Calculated properties

When the reaction Rh(hfac)(CO)2* + H* → Rh(CO)2* + Hhfac* on Rh(111) (Hhfac: hexafluoroacetylacetone (enol), hfac: hexafluoroacetylacetonate) is calculated with rev-vdW-DF2 (remark: this method puts whole depositions too far uphill), the energy change of the surface reaction, each species adsorbed on its own is 0.20 eV.
When Au substituting for Co in fluorite-type cobalt disilicide is calculated with RPBE (remark: not checked against measurements), the principal value of the isotropic elastic dipole tensor, P (positive = expansive) is 13.3 eV.
We ran HSE on W_In-H complex near the a-HfO2/a-In3GaZn2O8 interface (6.6 Å deep in a-In3GaZn2O8, measured from interface 1) (remark: one site in one model) and found that its M_tot (spin) for charge state +4 is 0.00 μ_B.
When a Zn atom (bonded to 4 O; 3.77 Å from the defect) at interstitial H (charge +1; as a hydroxyl; nearest metals Ga at 2.3 Å, Ga at 2.7 Å, Zn at 2.7 Å, In at 2.8 Å and Zn at 3.0 Å) in amorphous InGaZnO4 generated with a cooling rate of 270 K/ps is calculated with r²SCAN (remark: not checked against measurements; a learned potential made the glass; without the cell's charged background, about 0.2 eV higher per unit of positive charge; with the core hole its sign may differ), the initial-state contribution to the Zn 1s binding energy shift from the average over Zn atoms in the defect-free film is 0.35 eV and the initial-state Zn 1s core-level binding energy shift relative to the same atom in the defect-free structure is 0.10 eV.
We ran harmonic transition-state theory on optB88-vdW//rev-vdW-DF2 on Ru(CH3C(CH)C(CH2)CH3)(CO)3(ads) → Ru(CO)3(ads) + CH3C(CH)C(CH2)CH3(ads) on Ru(10-15) (remark: the same calculation in rev-vdW-DF2 missed its lab check on barriers) and found that its log10 of the forward rate constant in s⁻¹ at 200 °C is 8.1, its log10 of the forward rate constant in s⁻¹ at 300 °C is 8.9, its log10 of the forward rate constant in s⁻¹ at 400 °C is 9.5 and its 300 °C reverse rate constant per site at unit coverages, log10(k/s⁻¹) is 8.3.
We ran r²SCAN on Al (Fm-3m) (in tension along [111], other stresses relaxed) and found that its minimum phonon frequency over q-points commensurate with a small supercell at a tensile strain of 12.5% (excluding acoustic modes at Γ, imaginary given as negative) is 2.22 THz and its minimum phonon frequency over q-points commensurate with a small supercell at a tensile strain of 15% (excluding acoustic modes at Γ, imaginary given as negative) is 1.36 THz.
When the gas-phase dissociative electron attachment e⁻ + MeOH → CH2OH⁻ + H (parent molecule: methanol) is calculated with CCSD(T)//ωB97X-D3(BJ) (remark: not checked against measurements), the E_th (thermochemical, 0 K) is 4.27 eV.
When the reaction of adsorbed Ti(NH3)Br2 to give adsorbed Ti(HBr)(NH2)Br on a slab of TiN(100) terminated by N/Ti is calculated with harmonic transition-state theory on optB88-vdW//rev-vdW-DF2 (remark: the same calculation in rev-vdW-DF2 missed its lab check on barriers), the log10 of the forward rate constant in s⁻¹ at 200 °C is -3.2, the log10 of the forward rate constant in s⁻¹ at 300 °C is -0.3, the log10 of the forward rate constant in s⁻¹ at 400 °C is 1.7 and the log10 k_r (s⁻¹) for the reverse reaction at 300 °C is 10.5.